Simulation summary

formula  symmetry  case  method  remark  result
Co3NiSi8  Pm-3m, cubic  -  r²SCAN, for the best-conducting or the mean polarisation  above a zero of ε1 at 1.75 eV that is too damped to count  energy ħω_pl of the lowest plasma resonance (highest-conductivity or mean polarisation) 21.12 eV
ClCu2S  I-42d, tetragonal  -  r²SCAN, for the best-conducting or the mean polarisation  -  energy ħω_pl of the lowest plasma resonance (highest-conductivity or mean polarisation) 1.93 eV
Ge3Ta3Ti2  P6_3/mcm, hexagonal  -  r²SCAN, for the best-conducting or the mean polarisation  above a zero of ε1 at 1.27 eV that is too damped to count  energy ħω_pl of the lowest plasma resonance (highest-conductivity or mean polarisation) 20.10 eV
AsNa  P4/mmm, tetragonal  -  r²SCAN, for the best-conducting or the mean polarisation  -  energy ħω_pl of the lowest plasma resonance (highest-conductivity or mean polarisation) 4.54 eV
Sc3GeSe2  Immm  -  r²SCAN, for the best-conducting or the mean polarisation  above a zero of ε1 at 1.04 eV that is too damped to count  energy ħω_pl of the lowest plasma resonance (highest-conductivity or mean polarisation) 17.97 eV
NaS2Th  R-3m, rhombohedral  -  r²SCAN+rVV10, for the best-conducting or the mean polarisation  above a zero of ε1 at 1.58 eV that is too damped to count  energy ħω_pl of the lowest plasma resonance (highest-conductivity or mean polarisation) 16.08 eV
Ga10LiMgO16  C222_1, orthorhombic  wavelength: 633, thickness: 10  r²SCAN, for the best-conducting or the mean polarisation  -  energy ħω_pl of the lowest plasma resonance (highest-conductivity or mean polarisation) 1.43 eV
Ge7Li17Mg5Pd7Te4  R3m, rhombohedral  wavelength: 633, thickness: 10  r²SCAN+rVV10, for the best-conducting or the mean polarisation  -  energy ħω_pl of the lowest plasma resonance (highest-conductivity or mean polarisation) 2.07 eV
Na4PdSr  Cmcm, orthorhombic  -  r²SCAN, for the best-conducting or the mean polarisation  -  energy ħω_pl of the lowest plasma resonance (highest-conductivity or mean polarisation) 6.56 eV
Ba3FeMo2O9  P4/mmm  wavelength: 555, thickness: 200  r²SCAN, for the best-conducting or the mean polarisation  above a zero of ε1 at 0.60 eV that is too damped to count  energy ħω_pl of the lowest plasma resonance (highest-conductivity or mean polarisation) 1.76 eV
Cu2Se6Sr  Pnnm, orthorhombic  -  r²SCAN+rVV10, for the best-conducting or the mean polarisation  above a zero of ε1 at 1.74 eV that is too damped to count  energy ħω_pl of the lowest plasma resonance (highest-conductivity or mean polarisation) 16.31 eV
Hf4Mo4OsTa3  R3m, rhombohedral  wavelength: 633, thickness: 10  r²SCAN, for the best-conducting or the mean polarisation  above a zero of ε1 at 0.53 eV that is too damped to count  energy ħω_pl of the lowest plasma resonance (highest-conductivity or mean polarisation) 20.47 eV
Sc4ON3  Pm-3m  -  r²SCAN, for the best-conducting or the mean polarisation  -  energy ħω_pl of the lowest plasma resonance (highest-conductivity or mean polarisation) 1.83 eV
Na5Cr3O6  R-3m  wavelength: 633, thickness: 10  r²SCAN, for the best-conducting or the mean polarisation  -  energy ħω_pl of the lowest plasma resonance (highest-conductivity or mean polarisation) 1.96 eV; photon energy at which the imaginary part of the interband dielectric function reaches 1 (highest-conductivity polarization or polarization average) 0.58 eV
Au8Ca3La3LiMg6Te6  P4/nmm, tetragonal  wavelength: 633, thickness: 10  r²SCAN, for the best-conducting or the mean polarisation  above a zero of ε1 at 2.81 eV that is too damped to count  energy ħω_pl of the lowest plasma resonance (highest-conductivity or mean polarisation) 9.97 eV
IrRh8Ru2V  I4/mmm, tetragonal  -  r²SCAN, for the best-conducting or the mean polarisation  -  energy ħω_pl of the lowest plasma resonance (highest-conductivity or mean polarisation) 9.46 eV
CsCl-type HgLi  -  -  r²SCAN+rVV10, for the best-conducting or the mean polarisation  -  energy ħω_pl of the lowest plasma resonance (highest-conductivity or mean polarisation) 5.99 eV
Ca3Ga3Ni2  Cmcm, orthorhombic  -  r²SCAN, for the best-conducting or the mean polarisation  above a zero of ε1 at 4.85 eV that is too damped to count  energy ħω_pl of the lowest plasma resonance (highest-conductivity or mean polarisation) 12.56 eV
TaC (tantalum carbide)  P6_3/mmc, hexagonal  -  r²SCAN+rVV10, for the best-conducting or the mean polarisation  above a zero of ε1 at 0.57 eV that is too damped to count  energy ħω_pl of the lowest plasma resonance (highest-conductivity or mean polarisation) 23.88 eV
Bi3In2  I-43d, cubic  -  r²SCAN, for the best-conducting or the mean polarisation  -  energy ħω_pl of the lowest plasma resonance (highest-conductivity or mean polarisation) 12.64 eV
La3SrTe4  Pm-3m, cubic  -  r²SCAN+rVV10, for the best-conducting or the mean polarisation  above a zero of ε1 at 1.81 eV that is too damped to count  energy ħω_pl of the lowest plasma resonance (highest-conductivity or mean polarisation) 10.32 eV
In3GaBi4  P-43m  -  r²SCAN, for the best-conducting or the mean polarisation  above a zero of ε1 at 0.84 eV that is too damped to count  energy ħω_pl of the lowest plasma resonance (highest-conductivity or mean polarisation) 12.15 eV
InSb7Sn4  P-3m1, trigonal  -  r²SCAN+rVV10, for the best-conducting or the mean polarisation  -  energy ħω_pl of the lowest plasma resonance (highest-conductivity or mean polarisation) 14.61 eV
WC-type tantalum arsenide  -  -  r²SCAN, for the best-conducting or the mean polarisation  above a zero of ε1 at 0.34 eV that is too damped to count  energy ħω_pl of the lowest plasma resonance (highest-conductivity or mean polarisation) 21.17 eV